{"formula": "adsorbed Si atom on NiAl(110) with mixed Al–Ni termination", "case": "silicon in the energetically favored site, area density 1.4 nm⁻²", "xc": "rev-vdW-DF2", "vibrational frequency of Si in the fixed host (lowest of three modes) [cm⁻¹]": 145, "vibrational frequency of Si in the fixed host (middle of three modes) [cm⁻¹]": 192, "vibrational frequency of Si in the fixed host (highest of three modes) [cm⁻¹]": 272}
{"formula": "silicon atom adsorbed on the (111) surface of copper", "case": "silicon in the energetically favored site, area density 2.0 nm⁻²", "xc": "rev-vdW-DF2", "vibrational frequency of Si in the fixed host (lowest of three modes) [cm⁻¹]": 141, "vibrational frequency of Si in the fixed host (middle of three modes) [cm⁻¹]": 147, "vibrational frequency of Si in the fixed host (highest of three modes) [cm⁻¹]": 288}
{"formula": "silicon atom adsorbed on the (111) surface of iridium", "case": "silicon in the energetically favored site, area density 1.7 nm⁻²", "xc": "rev-vdW-DF2", "vibrational frequency of Si in the fixed host (lowest of three modes) [cm⁻¹]": 210, "vibrational frequency of Si in the fixed host (middle of three modes) [cm⁻¹]": 210, "vibrational frequency of Si in the fixed host (highest of three modes) [cm⁻¹]": 337}